Computed values

formula  symmetry  system  theory  remark  result
tetragonal CoFe₂  I4/mmm, No. 139  -  G0W0 from PBEsol  -  electron lifetime at 2 eV (G0W0 on PBEsol) 3.4 fs; electron IMFP at 2 eV from PBEsol-based G0W0 1.2 nm; electron IMFP at 5 eV from PBEsol-based G0W0 1.2 nm; hole lifetime at 2 eV (G0W0 on PBEsol) 5.2 fs; inelastic mean free path λh for holes at 2 eV from one-shot GW with a PBEsol starting point 1.0 nm; PBEsol-based G₀W₀ electron inelastic mean free path ratio (majority over minority spin) at 2 eV 22.0
hexagonal ZrF₂  P6₃/mmc, No. 194  -  HSE06+D3  -  atomic volume 13 A^3/atom
ThMg3Ru4  R-3m  -  r2SCAN  -  current spin polarization P (majority minus minority) 0.00 %; minimum directional plasma frequency 2.39 eV; largest plasma energy ħω_p along any direction 3.45 eV; ρλ 14.5 10⁻¹⁶ Ω m²; ρλ along the best axis 12.5 10⁻¹⁶ Ω m²; worst-axis ρλ product 21.9 10⁻¹⁶ Ω m²
trigonal BiAuKBr  P-3m1, No. 164  -  r2SCAN  -  net magnetization 0.0 μB per atom
cubic Hf₄C₃N  Pm-3m, No. 221  -  r2SCAN, for the best-conducting or the mean polarisation  above a zero of ε1 at 1.52 eV that is too damped to count  first plasmon energy Ep (best-conducting or mean polarisation) 21.79 eV
cubic Au₃Sc₃Sb₄  I-43d, No. 220  -  r2SCAN  -  formation enthalpy -0.7 eV/atom
rhombohedral MoAl₂ScO₆  R-3m, No. 166  -  r2SCAN+U  -  net magnetization 0.0 μB per atom
Li5V3O8  C2/m  -  r2SCAN+U  -  largest local moment 1.33 Bohr magnetons; magnetization 0.00 T; E(lowest non-FM order) − E(FM) -16 meV per magnetic atom
triclinic AuAgAs₂Te₂  P-1, No. 2  -  Boltzmann equation in r2SCAN+rVV10  -  coherence fraction κC/(κP + κC) at 300 K from r2SCAN BTE calculations 2.82 %; r2SCAN Boltzmann-transport lattice thermal conductivity anisotropy (highest/lowest direction) at 300 K 2.21; lattice thermal conductivity along the least conductive direction at 300 K (BTE, r2SCAN) 1.36 W/(m·K); r2SCAN BTE mode-averaged phonon linewidth normalized by frequency at 300 K 1.41 %; r2SCAN BTE lattice thermal conductivity at 300 K, averaged over x, y and z 2.29 W/(m·K)
K3SrScTi3O10  Pm  -  HSE06, on the structure from r2SCAN  -  high-frequency dielectric constant (HSE06) 3.21
trigonal Si₂OS₃  P-31m, No. 162  -  r2SCAN  -  calculated density 2.11 g/cc; signed distance to the hull of all other phases (positive above) 47 meV per atom; cohesive energy Ec 4.79 eV/atom
orthorhombic Al₂YN₃  Cmc2₁, No. 36  -  r2SCAN  -  formation enthalpy -1.6 eV/atom
rhombohedral PbSr₃Te₄  R-3m, No. 166  temperature: 600, bands: hse06, doping: 21  Boltzmann transport at a constant relaxation time (r2SCAN's bands fitted to HSE06's, with spin-orbit coupling)  -  maximum n-type power factor at 600 K (τ = 10 fs) 6.2 μW/(cm K²); n-type PF_max (best axis, 600 K, τ = 10 fs) 9.2 μW/(cm K²); n-type power factor anisotropy at 600 K (best-axis peak over worst-axis value at the same doping) 303.6; S (p-type, 10²¹ cm⁻³, 600 K, constant τ) 58 μV/K; hole transport effective mass at 600 K and a carrier density of 10²¹ cm⁻³ 1.84 m_e; p-type Fermi surface complexity factor Nv*K* (10²¹ cm⁻³, 600 K) 0.4
monoclinic NbZrCa₂O₆  P2₁/c, No. 14  -  r2SCAN+rVV10  -  largest local moment 0.36 Bohr magnetons; magnetization 0.00 T; Fermi-level spin polarization magnitude 0.00 %; E(lowest non-FM order) − E(FM) -8 meV per magnetic atom
monoclinic C₂H₄B₇N₇  Pm, No. 6  -  r2SCAN+rVV10  -  B0 118 GPa
tetragonal InZn₂LiTe₄  I-42m, No. 121  wavelength: 470, thickness: 400, diameter: 20, bias: 0.8, gap: HSE06, bands: semilocal  HSE06, with r2SCAN's spin-orbit correction  -  calculated photodiode band gap 1.92 eV